When the reaction Ru(tmm)(CO)3 → Ru(tmm)(CO)2* + CO (Ru(tmm)(CO)3 = tricarbonyl(trimethylenemethane)ruthenium) at a full inhibitor layer of hexafluoroacetylacetone (enol) (bound by Hhfac + NH2* → C5HO2F6* + NH3; 1.7 per nm²) on amorphous Si3N4 with 4.3 NH2 and 4.3 NH per nm² (1.16 nm² cell, gas at 10 Pa) is calculated with transition-state theory on HSE06-D3(BJ)//r2SCAN+rVV10 (remark: not checked against measurements; an unconfirmed saddle; its edge-sharing tetrahedra may be unusually reactive; one patch of a glass that a learned potential made; the slab has a lower form; with estimated vibrations), the log10 of the rate constant of the reaction from the adsorbed state in s⁻¹ (250 °C) is -10.9.

We ran transition-state theory on optB88-vdW//r2SCAN+rVV10 on the reaction O-[C2H6ClSi]* + MoO2Cl2 → O-MoOCl2(O[C2H6ClSi])* at a full inhibitor layer of dichlorodimethylsilane (bound by SiMe2Cl2 + H* → SiC2H6Cl* + HCl; 2.8 per nm²), less one molecule per cell, on amorphous SiO2 with 4.1 OH/nm² (1.45 nm² slab cell, gas phase at 10 Pa) (remark: not checked against measurements; an unconfirmed saddle; one patch of a glass that a learned potential made; the slab has a lower form; with estimated vibrations) and found that its log10 of the rate constant of the reaction from the adsorbed state in s⁻¹ (400 °C) is -1.8.

We ran transition-state theory on HSE06-D3(BJ)//r2SCAN+rVV10 on the reaction O-H* + MoCl5 → O-MoCl4* + HCl at a full inhibitor layer of benzenethiol (bound by PhSH + OH* → C6H5S* + H2O; 2.7 per nm²) on amorphous Al2O3 with 7.2 OH/nm² (1.11 nm² slab cell, gas phase at 10 Pa) (remark: not checked against measurements; from a constrained structure, not a true saddle; one patch of a glass that a learned potential made; the slab has a lower form; with estimated vibrations) and found that its log10 of the rate constant of the reaction from the adsorbed state in s⁻¹ (400 °C) is 2.7.

When the reaction O-H* + Ru(EtCp)(dmpd) → O-Ru(dmpd)* + EtCpH (Ru(EtCp)(dmpd) = (2,4-dimethylpentadienyl)(ethylcyclopentadienyl)ruthenium) on amorphous HfO2 with 6.7 OH/nm² (1.19 nm² slab cell, gas phase at 10 Pa) is calculated with transition-state theory on HSE06-D3(BJ)//r2SCAN+rVV10 (remark: r2SCAN+rVV10 missed its lab check on sticking probabilities; crowded by its periodic images; one patch of a glass that a learned potential made; with estimated vibrations), the log10 of the rate constant of the reaction from the adsorbed state in s⁻¹ (250 °C) is -10.3.

When the reaction Ru(cymene)(chd) → C16H21Ru* + H* (by C-H scission; Ru(cymene)(chd) = (1,3-cyclohexadiene)(p-cymene)ruthenium) at a full inhibitor layer of acetic acid (bound by AcOH → C2H3O2* + ½ H2; 7.6 per nm²) on clean Ru(0001) surface (1.57 nm² slab cell, gas phase at 10 Pa) is calculated with transition-state theory on rev-vdW-DF2//r2SCAN+rVV10 (remark: not checked against measurements; from a constrained structure, not a true saddle; the inhibitors move aside, over an unknown barrier; with estimated vibrations), the log10 of the rate constant of the reaction from the adsorbed state in s⁻¹ (250 °C) is -31.3.

We ran transition-state theory on rev-vdW-DF2//r2SCAN+rVV10 on the reaction O-H* + Ru(EtCp)2 → O-Ru(EtCp)* + EtCpH (Ru(EtCp)2 = bis(ethylcyclopentadienyl)ruthenium) at a full inhibitor layer of aniline (bound by aniline + OH* → C6H6N* + H2O; 3.6 per nm²), less one molecule per cell, on model of the native oxide film on cobalt, wurtzite CoO(0001) with bridging OH at a surface density of 5.7 nm⁻² (1.40 nm² slab cell, gas phase at 10 Pa) (remark: not checked against measurements; the reference layer relaxed to a lower form; this method nearly closes the oxide's gap; with estimated vibrations) and found that its log10 of the rate constant of the reaction from the adsorbed state in s⁻¹ (250 °C) is -17.1.

We ran transition-state theory on rev-vdW-DF2//r2SCAN+rVV10 on the reaction Ti(NMe2)4 → Ti(NMe2)3* + NMe2* (Ti(NMe2)4 = tetrakis(dimethylamido)titanium) on clean W(110) surface (1.13 nm² slab cell, gas phase at 10 Pa) (remark: this method missed its lab check on sticking probabilities; with estimated vibrations) and found that its log10 of the rate constant of the reaction from the adsorbed state in s⁻¹ (250 °C) is 8.0.

When the reaction Si-H* + MoCp2H2 → Si-MoH(C5H5)2* + H2 (MoCp2H2 = bis(cyclopentadienyl)dihydridomolybdenum) on Si(100)-(2×1) with two H per dimer, one on each dimer atom (1.18 nm² slab cell, gas phase at 10 Pa) is calculated with transition-state theory on HSE06-D3(BJ)//r2SCAN+rVV10 (remark: r2SCAN+rVV10 missed its lab check on sticking probabilities; with estimated vibrations), the log10 of the rate constant of the reaction from the adsorbed state in s⁻¹ (250 °C) is -2.3.